First-principles data

crystal	symmetry	case	functional	remark	effective mass of electrons [m0]
rhombohedral In₃Ga₂P₄As	R3m	at p = 8 GPa	GGA-PBEsol	-	0.11
tetragonal HfSi₅N₈	I4̄	-	LAK	-	0.83
B2AlAs3	Imm2	-	vdW-DF	doubtful	0.39
hexagonal BaSnGe₃O₉	P6̄c2	+3.6% biaxial (101̄0) strain at constant perpendicular cell length	GGA-PBEsol	-	0.36